DFT results

low-density non-crystalline InGaZnO4 (mass density 5.24 g/cm³), In atom (bonded to 5 O at 2.10 to 2.19 Å), pristine structure from quench run 8 | r2SCAN with semicore states (remark: such values missed their lab check, which had only other elements; a learned potential made the glass) | ¹¹⁵In NMR quadrupolar coupling parameter C_Q 376 MHz